Task: estimate the the study of doping limits (r²SCAN, against HSE06's band edges) result for AlSbO4 (space group I41md).
Answer: VBM-referenced Fermi energy at the hole-doping limit 1.29 eV and n-type doping limit (E_CBM − E_F) -0.05 eV